[PBE0@PBE] scheelite-type HfSiO4 in I41/a: calculated bandgap = 7.61 eV; vs experiment: HfSiO4 (amorphous): band gap = 6.0 eV
[GW (G0W0 from PBE)] wurtzite ZnS, -1.5% biaxial strain in the (0001) plane: calculated bandgap = 3.22 eV; vs experiment: unstrained ZnS (2H, P63mc): band gap = 3.91 eV (2 K, gap at Gamma)
[HSE06@PBE] β-Si3N4: calculated bandgap = 5.72 eV; vs experiment: Si3N4 (amorphous): band gap = 5.0 eV (stoichiometric)
[HSE06@PBE] KLiTa2O6 (potassium lithium tantalum oxide) in R3, No. 146, at 3 GPa: calculated bandgap = 4.82 eV
[DFT-LDA] MnFeB8 (manganese iron boride) in P2/m, No. 10: calculated bandgap = 0.00 eV
[r2SCAN meta-GGA] TiMo2NbO8 in C2/m (remark: not the ground state): calculated bandgap = 0.00 eV
[HSE06 hybrid DFT] SiGe in Pmma, No. 51: calculated bandgap = 0.97 eV; vs experiment: Si0.5Ge0.5 (alloy, amorphous): optical gap = 1.45 eV (film, hydrogenated a-Si,Ge:H, about 50 at.% Ge, glow discharge, Tauc plot)
[DFT-LDA] Ti2Pd2GeSi in Pmn2_1, No. 31, on the lattice of Ti2Ni2GeSi: calculated bandgap = 0.00 eV